DFT results

formula; space group; functional; result
Mn3LaBa4O12; R-3m; r2SCAN+U; DOS at the Fermi level 0.50 per eV per atom
Cu3Y3Si; C2/m; DFT-r2SCAN; "spectral reflectance R(λ) at 450 nm 41 %; spectral reflectance R(λ) at 550 nm 49 %; spectral reflectance R(λ) at 633 nm 55 %; spectral reflectance R(λ) at 650 nm 55 %"